Simulation summary

Task: estimate the PBEsol result for CdZn2SeTe2 in P3m1.
Answer: B0 50 GPa